First-principles data

compound & space group & case & theory & remark & result \\
\hline
monoclinic Mg1 O2 V1 & #12 & - & r²SCAN & - & shear modulus (Hill average) 124.0 GPa; Young's modulus (Hill average) 303.3 GPa; largest spin moment on one atom 2.486 μB; Poisson's ratio (Hill average) 0.222; longitudinal speed of sound in a polycrystal 8.639 km/s; transverse speed of sound in a polycrystal 5.162 km/s \\
monoclinic Ni5 S1 & #12 & - & r²SCAN & - & shear modulus (Hill average) 64.81 GPa; Young's modulus (Hill average) 175.2 GPa; Poisson's ratio (Hill average) 0.352; longitudinal speed of sound in a polycrystal 5.796 km/s; transverse speed of sound in a polycrystal 2.769 km/s; elastic Debye temperature 421.3 K \\
L12 AgCu₃ & - & - & SevenNet-l3i5 (machine-learned potential) & - & shear modulus (Hill average) 36.77 GPa; Young's modulus (Hill average) 100.7 GPa; elastic constant C11 151.6 GPa; elastic constant C12 115.7 GPa; elastic constant C44 59.27 GPa; Poisson's ratio (Hill average) 0.369 \\
tetragonal Al1 Cu3 Pt4 & #139 & - & EAM (force field) & doubtful: it relaxed to a cell whose proportions differ from the given one's by over 8% & shear modulus (Hill average) 54.74 GPa; Young's modulus (Hill average) 150.0 GPa; elastic constant C11 248.9 GPa; elastic constant C12 173.4 GPa; elastic constant C13 171.6 GPa; elastic constant C33 214.8 GPa \\
orthorhombic Ca2 O3 Zn1 & #71 & - & PBEsol & - & shear modulus (Hill average) 39.16 GPa; Young's modulus (Hill average) 106.7 GPa; Poisson's ratio (Hill average) 0.363; longitudinal speed of sound in a polycrystal 6.434 km/s; transverse speed of sound in a polycrystal 2.986 km/s \\
cubic Ba2 Nb1 O6 Tl1 & #225 & - & MACE-MPA-0 (machine-learned potential) & - & shear modulus (Hill average) 52.57 GPa; Young's modulus (Hill average) 137.1 GPa; energy relative to the I4/m structure 7.18 meV/atom; Poisson's ratio (Hill average) 0.303; longitudinal speed of sound in a polycrystal 5.141 km/s; transverse speed of sound in a polycrystal 2.731 km/s \\
monoclinic Al4 N3 P1 & #8 & - & MACE-MPA-0 (machine-learned potential) & - & shear modulus (Hill average) 70.79 GPa; Young's modulus (Hill average) 183.1 GPa; Poisson's ratio (Hill average) 0.293; Vickers hardness (empirical estimate) 10.69 GPa; longitudinal speed of sound in a polycrystal 9.107 km/s; transverse speed of sound in a polycrystal 4.928 km/s \\
tetragonal Ag2 V1 Zn5 & #139 & - & PET-OMat-S (machine-learned potential) & - & shear modulus (Hill average) 41.35 GPa; Young's modulus (Hill average) 108.0 GPa; elastic constant C11 128.7 GPa; elastic constant C12 80.25 GPa; elastic constant C13 71.34 GPa; elastic constant C33 132.1 GPa \\
rhombohedral Co1 Si2 Ti2 V1 & #160 & - & SevenNet-0 (machine-learned potential) & - & shear modulus (Hill average) 45.63 GPa; Young's modulus (Hill average) 124.4 GPa; elastic constant C11 217.1 GPa; elastic constant C12 150.0 GPa; elastic constant C13 97.40 GPa; elastic constant C33 245.4 GPa \\
hexagonal Ge4 Rh6 Y1 & #187 & - & SevenNet-0 (machine-learned potential) & - & shear modulus (Hill average) 39.61 GPa; Young's modulus (Hill average) 110.5 GPa; elastic constant C11 225.3 GPa; elastic constant C12 151.6 GPa; elastic constant C13 152.7 GPa; elastic constant C33 205.9 GPa \\
Co2PtAl4 & R3m & R3m order with 75% unlike pairs & PET-OMat-S (machine-learned potential) & - & shear modulus (Hill average) 82.47 GPa; Young's modulus (Hill average) 208.4 GPa; highest zone-centre vibration of the computed cell 373.6 cm⁻¹; energy relative to the R-3m order with 100% unlike pairs -26.03 meV/atom; Poisson's ratio (Hill average) 0.264; longitudinal speed of sound in a polycrystal 5.975 km/s \\
tetragonal Co2 Mn1 Pd9 & #123 & on the lattice of MnCo2Ni9 & PET-OMat-S (machine-learned potential) & - & shear modulus (Hill average) 202.3 GPa; Young's modulus (Hill average) 552.7 GPa; elastic constant C11 827.1 GPa; elastic constant C12 619.4 GPa; elastic constant C13 614.4 GPa; elastic constant C33 829.8 GPa \\